DFT results

HSE predicts that Ge5SSe2Te2 (R3m) (+1% biaxial strain in the (0001) plane) has a calculated electronic band gap of 0.6 eV.
WC predicts that YHfSb (I4/mmm) has a density of states within about 0.4 eV of the Fermi energy of 0.910 states/eV per atom.
GGA-PBEsol predicts that NbMn4Cd (F-43m) (on the lattice of NbMn4In) (remark: without LO-TO splitting) has a maximum zone-center phonon frequency (no LO-TO splitting) of 313 cm-1.
HSE predicts that Tl2BaSn2Te4 (C2/m) (-1.5% uniaxial strain along [010]) has a calculated min. direct gap of 1.134 eV.